DFT results

Task: estimate the r2SCAN+rVV10 result for Sr2Hf2S7 [C2/m].
Answer: E_form -1.74 eV atom⁻¹

Task: estimate the DFT-r2SCAN result for Zn2Ru2O5 [#12].
Answer: E_form -1.14 eV atom⁻¹

Task: estimate the DFT-r2SCAN result for Mn5AgGe4 [#11].
Answer: E_form -0.01 eV atom⁻¹

Q: What does DFT-r2SCAN give for TaGaC [#129]?
A: The E_form is -0.15 eV atom⁻¹.